DFT results

At the harmonic transition-state theory on r2SCAN+rVV10//rev-vdW-DF2 level, the reaction Ru(hfac)2(CO)2* → Ru(hfac)(CO)2* + hfac* on Ru(0001) (hfac: hexafluoroacetylacetonate) (remark: the same calculation in rev-vdW-DF2 missed its lab check on barriers; the saddle is mainly another motion than the bond's breaking) shows a log10 of the forward rate constant in s⁻¹ (200 °C) of -0.5, a log10 of the forward rate constant in s⁻¹ (300 °C) of 2.1, a log10 of the forward rate constant in s⁻¹ (400 °C) of 3.9, a log10 of the backward rate constant in s⁻¹ (300 °C, per site at unit coverages) of -14.3 and a log10 of the reaction probability per collision from the gas (300 °C) of 0.0.